compound	space group	case	method	result
NiCoIn₂Sb₂	R3m	(112̄0) facet, 8.7 Å thick film	MACE-MPA-0 (machine-learned potential)	specific surface energy 0.6 J m-2
Cd₂KRbAs₂	P3̄m1	(112̄0) facet, 4.5 Å thick film	HSE06	ionization potential (IP) 3.2 eV